| crystal | space group | case | measured | theory | surface energy per unit area [J m⁻²] |
|---|---|---|---|---|---|
| WAl(221) surface | Fd-3m | - | - | r2SCAN | 2.35 |
| Y4Ga2O(101) surface | I4/mmm | - | - | r2SCAN+rVV10 | 1.26 |
| Sc2NiIr5B2(111) surface | P4/mbm | no spin | - | r2SCAN | 2.47 |
| Ba2V2O5(103) surface | P4/mmm | - | - | r2SCAN | 0.74 |
| SrMg7Zn4O12(11-20) surface | P3m1 | - | - | r2SCAN | 1.66 |
| Hf4TaN4(001) surface | I4/m | - | - | r2SCAN | 1.78 |
| Ge4S9(001) surface | Pca2_1 | - | - | r2SCAN+rVV10 | 0.10 |
| Cu(111) surface | Fm-3m | - | Cu (Fm-3m): mean surface energy = 1.72 J/m² (polycrystal) | r2SCAN | 1.59 |
| Ag8Cd3ZrGe4Te12Se4(100) surface | Cm | - | - | r2SCAN+rVV10 | 0.35 |
| Th4As3S | P2/c | (121) surface | - | r2SCAN | 0.87 |
| Nb | Im-3m | (100) surface | Nb (Im-3m): mean surface energy = 2.21 J/m² (at melting point, in vacuum, zero creep) | r2SCAN+D4 | 2.57 |
| YTa3N6(10-3) surface | P2_1/m | - | - | r2SCAN | 1.12 |
| Zr3Mn2Ni4 | P-1 | (110) surface | - | r2SCAN | 2.18 |
| YBi15O24(10-2) surface | Pm | - | - | r2SCAN+rVV10 | 0.59 |
| V6CN2 | P-31m | (10-10) surface | - | r2SCAN | 3.13 |
| FeSi-type CoSi(201) surface | - | no spin | - | r2SCAN | 2.29 |